Calculated properties

* Mg2Ni3O8 (C2/m): SevenNet-0 (machine-learned potential) average volume per atom 10.1 Å³/atom